When CaPt2P2 in I4/mmm is calculated with r2SCAN, the density of states within about 0.2 eV of the Fermi level is 0.345 states/eV per atom.
We ran PBEsol on TaNbP2 in Pmm2 and found that its density of states within about 0.2 eV of the Fermi level is 0.187 states/eV per atom.
We ran WC on a nanosheet of TaSe$_2$ (+3% uniaxial strain along the shortest lattice vector, other dimensions fixed) and found that its density of states within about 0.2 eV of the Fermi level is 0.791 states/eV per atom.
We ran LDA on Heusler FeCo2Ge in Fm-3m (remark: doubtful) and found that its density of states within about 0.2 eV of the Fermi level is 0.820 states/eV per atom and its spin polarisation near the Fermi level is -54.21 %.